Simulation summary

According to r2SCAN, Oᵢ in zirconium silicide (Zr₂Si) (No. 140) has a M_tot(host cell + one O atom) − M_tot(host cell) of 0.00 μ_B.
According to r2SCAN, Oᵢ in Hf₂ReIr intermetallic (No. 38) has a M_tot(host cell + one O atom) − M_tot(host cell) of 0.00 μ_B.
At the r2SCAN level, Oᵢ in Nb₆SiSb (No. 200) shows a M_tot(host cell + one O atom) − M_tot(host cell) of 0.00 μ_B.
According to r2SCAN, interstitial O in AlB2-type NbB2 (P6/mmm) has a M_tot(host cell + one O atom) − M_tot(host cell) of 0.00 μ_B.